r²SCAN+rVV10 predicts that CdIn2Se2S2 in C2 has a m*h,a of 0.35 m₀, an effective mass of holes in the b direction of 1.1 m₀ and an effective hole mass along the ab-plane normal of 2.9 m₀.